{"formula": "Ga4Ag2La3", "sg": "C2/m", "xc": "DFT (r2SCAN)", "calculated band gap [eV]": 0.00}
{"formula": "NaRaIrH6", "sg": "F-43m", "case": "(110) surface, 11.2 Å film", "xc": "hybrid DFT (HSE06)", "distance between the film's outermost nuclei [Å]": 10.50, "shortest distance between two atoms [Å]": 1.650}
{"formula": "lacunar spinel AlV4S8", "sg": "F-43m", "xc": "BLYP", "density of states within about 0.4 eV of the Fermi level [states/eV per atom]": 0.683}
{"formula": "(100) MnKCl3 surface", "sg": "P4/mbm", "case": "3.4 Å thick layer", "xc": "DFT (PBEsol)", "remark": "not the ground state", "surface energy [J/m²]": 0.23}
{"formula": "ScPS4", "sg": "P-1", "xc": "DFT (LDA)", "calculated band gap [eV]": 1.63}
{"formula": "Rh9Nb2Sc", "sg": "P4/mmm", "xc": "hybrid DFT (HSE06)", "density of states within about 0.4 eV of the Fermi level [states/eV per atom]": 0.501}
{"formula": "Ga6V6Hf", "sg": "Immm", "xc": "DFT (r2SCAN)", "lattice constant a [Å]": 5.101, "lattice constant b [Å]": 8.780, "lattice constant c [Å]": 8.868}
{"formula": "NaBeP", "sg": "P4/nmm", "case": "(100) surface, 11.2 Å film", "xc": "DFT (PBEsol)", "surface energy [J/m²]": 0.64}